Computed values

Q: What does r2SCAN+rVV10 give for In2CoTe4 (I-42m)?
A: The absolute value of eQV_zz/h at the indium nucleus is 27.9 MHz, the highest ν_NQR(In) is 4.65 MHz, the zz component of the Te electric-field-gradient tensor in its principal axis system is -29.2 ×10²¹ V/m² and the ηQ(Te) is 0.45.

Q: What does r2SCAN give for Ga11ZnZrHf3 (P4mm)?
A: The absolute value of eQV_zz/h at the zinc nucleus is 15.2 MHz and the highest ν_NQR(Zn) is 4.55 MHz.

Q: What does r2SCAN+U give for MgV2O10P2 (C2/m)?
A: The absolute value of eQV_zz/h at the vanadium nucleus is 13.9 MHz, the highest ν_NQR(V) is 2.98 MHz, the zz component of the P electric-field-gradient tensor in its principal axis system is 1.93 ×10²¹ V/m² and the ηQ(P) is 0.30.

Task: estimate the r2SCAN result for Zn6TiZr2 (P6/mmm).
Answer: absolute value of eQV_zz/h at the titanium nucleus 32.1 MHz, highest ν_NQR(Ti) 6.87 MHz, zz component of the Zn electric-field-gradient tensor in its principal axis system 5.52 ×10²¹ V/m², ηQ(Zn) 0.41, absolute value of eQV_zz/h at the zinc nucleus 16.3 MHz and highest ν_NQR(Zn) 4.73 MHz